interstitial B at the Σ9 (221)[1-10] symmetric tilt grain boundary in fluorite CoSi2 (one solute atom per 1.27 nm²) was studied in GGA-PBEsol (remark: not checked against measurements), where its minimum segregation energy over all sites, referenced to an interstitial site in bulk CoSi<sub>2</sub> (negative = attractive) equals -1.31 eV.